1. Si/Ti-terminated TiSi(210) with one Ti atom, 5.1 Å below the surface, replaced by Si, cell axes ordered b < c < a: BEEF-vdW on rescaled rev-vdW-DF2 geometries (remark: the same calculation in rev-vdW-DF2 missed its lab check on pure metals) substitution energy E_sub (Si on the Ti site, elemental solid reference states) 3.93 eV
2. Sn at one outermost-plane Si site of the Si-terminated C49-TiSi2(021) slab, a shortest, c intermediate, b longest axis: RPBE on rescaled rev-vdW-DF2 geometries (remark: the same calculation in rev-vdW-DF2 missed its lab check on pure metals; the real surface would probably be partly covered by its own adatoms) substitution energy referenced to solid α-Sn and solid Si -0.23 eV, segregation energy E_seg with respect to the same type of site at a depth of 5.4 Å (negative if this site is favoured) -1.87 eV